Computed values

Crystal	Case	Theory	Remark	Equilibrium length of the newly formed O-Sn bond in the optimized product structure [Å]
SnO<sub>2</sub>(110) (rutile, fluorinated, F coverage 9.3 nm⁻²)	ligand transfer F* + Hacac → acac* + HF, which hands acac to a top Sn atom (originally bonded to 5 O and 1 F), 1.29 nm² slab cell	r2SCAN+rVV10	its electronic state is in doubt; sensitive to the slab's thickness; the product has a lower form	2.01